Formula & Symmetry & Functional & Static k value & observed \\
\hline
Mg2InPN4 & Pmn21 & r2SCAN & 9 & - \\
pseudobrookite-type Sc2TiO5 & - & r2SCAN & 21 & - \\
SrMo3O10 & P21/c & r2SCANh & 25 & - \\
MgCd3S4 & P-43m & r2SCAN+rVV10 & 8 & - \\
Ba3MgSb2O9 & P63/mmc & r2SCANh & 17 & static permittivity = 21.5 (ceramic, at 5.1 GHz) \\